Calculated properties

compound & space group & method & lattice constant a [Å] & density [g/cm³] & mean distance to the nearest neighbour [Å] & mean distance from Ca to its 6 nearest neighbours [Å] \\
\hline
RbCaCl3 & Pm-3m & LDA & 5.222 & 2.704 & 2.827 & 2.611 \\